DFT results

Al-vacancy defect near the interface of pseudomorphically strained Al0.5Ga0.5N on GaN(0001), 6.0 Å into the Al0.5Ga0.5N from interface 2, the N-face (000-1) of GaN against Al0.5Ga0.5N, site bonded to 4 N by TASK (remark: one site in one model; the defect moves or rebonds away from this site; a broken-symmetry spin state; the same calculation in HSE06 missed its lab check) → effective U for charge state +1 0.19 eV
Ga vacancy near the pseudomorphic Al0.25Ga0.75N/GaN(0001) interface, 6.1 Å into the Al0.25Ga0.75N from interface 2, the N-face (000-1) of GaN against Al0.25Ga0.75N, site bonded to 4 N by HSE06 (remark: one site in one model; this method missed its lab check) → effective U for charge state -1 0.35 eV, effective U for charge state -2 0.42 eV